First-principles data

r²SCAN gives an O atom (bonded to 1 In and 2 Ga; to 1 In, 2 Ga and 1 Zn without the defect; 3.18 Å from the defect) at an O vacancy (charge +2; the missing O was bonded to 2 In, 1 Ga and 1 Zn; nearest metals Ga at 2.1 Å, In at 2.4 Å, Zn at 2.6 Å, In at 2.8 Å and Zn at 3.2 Å) in am-InGaZnO4 (remark: such values missed their lab check; a learned potential made the glass; includes a lasting rearrangement of the glass) a ¹⁷O QCC (C_Q) of 3.97 MHz and an asymmetry parameter η of the electric field gradient tensor of 0.79.